{"formula": "TiSiC2", "sg": "P3m1", "xc": "PBEsol", "calculated max. energy gap near E_F [eV]": 1.052, "calculated HOMO-LUMO energy gap ΔE_HL [eV]": 1.052}
{"formula": "Cu", "sg": "Fm-3m", "xc": "PBEsol", "a [Å]": 3.566, "experimental value": "a = 3.61 Å (fcc, 298 K)"}
{"formula": "Li3AlGa2O6", "sg": "C2/m", "xc": "PBEsol", "CBM effective mass [m₀]": 0.45}
{"formula": "beta′-MoO3", "sg": "P21/c", "case": "N substituting for O (site 6 of 6), 1 in 24", "xc": "r2SCAN", "remark": "doubtful: the cells may differ in a second way, such as a distortion that only some of them made, so their differences needn't come from the stated change", "a [Å]": 7.451, "lattice parameter b [Å]": 7.482, "length of lattice vector c [Å]": 10.85, "average distance from the dopant site to its nearest neighbor [Å]": 1.842, "atomic volume change ΔΩ/Ω_0 [%]": -0.024}
{"formula": "MgAgN", "sg": "Pnma", "case": "(010) surface, 5.4 Å film", "xc": "RPBE", "remark": "doubtful", "electron work function [eV]": 3.99}
{"formula": "Ta2O5 (tantalum pentoxide)", "sg": "Pmmn", "case": "(010)-oriented surface, slab thickness = 13.1 Å", "xc": "optB86b-vdW", "remark": "doubtful: it includes the strain energy of another functional's geometry", "surface energy per unit area [J/m2]": 0.93}
{"formula": "TlYS2", "sg": "R-3m", "case": "Sn substituting for Y, 25% Sn", "xc": "LDA", "calculated max. energy gap near E_F [eV]": 0.479, "calculated HOMO-LUMO energy gap ΔE_HL [eV]": 0.000}
{"formula": "Bi2InSbTe6", "case": "Pb(Bi) center (site 2 of 2) in a sheet, substitution level 1/4", "xc": "PBE", "remark": "doubtful", "electron work function [eV]": 5.24}
{"formula": "sulvanite copper niobium sulfide", "case": "P(S) center, P doping level: 25%", "xc": "PBEsol", "a [Å]": 5.416, "doped-site bond distance d_avg, averaged over the 4 nearest neighbours [Å]": 2.323, "atomic volume change ΔΩ/Ω_0 [%]": 0.111}
{"formula": "Ga2AlP3", "sg": "P3m1", "case": "neutral Cu interstitial, 24-atom cell", "xc": "PBEsol", "remark": "doubtful", "net μ_spin per cell [μB]": 0.181, "maximum spin magnetic moment on a single atom [μB]": 0.013}
{"formula": "cassiterite (tin dioxide)", "case": "B(Sn) center, substitution level 1/8", "xc": "r2SCAN", "energy of substitution [eV]": 3.14}
{"formula": "CaMg3O4", "sg": "Pm-3m", "xc": "PBEsol", "alloy formation enthalpy from the Fm-3m parent compounds CaO and MgO [meV atom⁻¹]": 132.3}
{"formula": "TiSeS", "sg": "P-3m1", "case": "neutral Ti vacancy (next to 6 Se), 24-atom cell, from the pure elements", "xc": "PET-OMat-S (machine-learned potential)", "remark": "doubtful: it includes the strain energy of another functional's geometry", "formation enthalpy [eV]": 5.31}
{"formula": "ZrSnS4", "sg": "P2/m", "case": "atomically thin sheet, layer count 1", "xc": "r²SCAN+rVV10", "electron affinity [eV]": 6.27}
{"formula": "Li2HgI4", "sg": "P-42m", "xc": "HSE06@PBE", "calculated HOMO-LUMO energy gap ΔE_HL [eV]": 2.550}
{"formula": "BaCl2 (barium chloride)", "sg": "P-62m", "xc": "PBEsol", "a [Å]": 7.997, "length of lattice vector c [Å]": 4.591, "density ρ [g cm⁻³]": 4.080, "average nearest-neighbor distance [Å]": 3.115, "average distance from Ba to its 9 nearest neighbors [Å]": 3.201, "experimental value": "a = 8.113, c = 4.675 Å (hexagonal); BaCl2 (orthorhombic, Pnma): density = 3.86 g/cm³ (298 K)"}